First-principles data

At the PBEsol on HSE06 geometries level, a Te_{Si}-Au_{Si} pair in elemental silicon (charge +1, spin 1, about C3v symmetry, nucleus: Si with 4 Si at 2.32 to 2.36 Å, 3.69 Å from the atom with the most spin, mean of 3 alike) (remark: the ground state is unsure; the isotropic part lacks core polarization) shows an isotropic hyperfine constant a(²⁹Si) of 1.69 MHz and a ²⁹Si anisotropic hyperfine parameter b (with A∥ = a + 2b) of -0.61 MHz.